With r²SCAN on HSE06 geometries, we obtain for the B-O pair (B(C)–O(C)) in cubic diamond (C) (charge -2, spin 1/2, about C1 symmetry, nucleus: C with 4 C at 1.53 to 1.55 Å, 2.33 Å from the atom with the most spin, the higher in isotropic coupling's size of 2 such) (remark: in a test radical the isotropic part was over 25% off the all-electron value) a ¹³C Fermi contact term a of 49.7 MHz and an anisotropic ¹³C HFC A_aniso (A∥ = A_iso + 2A_aniso) of 3.91 MHz.
With PBEsol on HSE06 geometries, we obtain for the S-S pair (S(C)–S(C)) in 4H-SiC (space group P63mc) (4H polytype, charge +1, spin 1/2, on the hexagonal site of C and the quasi-cubic site of C, about Cs symmetry, nucleus: C with 4 Si at 1.84 to 1.89 Å, 1.86 Å from the atom with the most spin, mean of 2 alike) a ¹³C Fermi contact term a of 20.7 MHz, an anisotropic ¹³C HFC A_aniso (A∥ = A_iso + 2A_aniso) of 1.27 MHz and a Voronoi spin population of the atom of 0.024 electrons.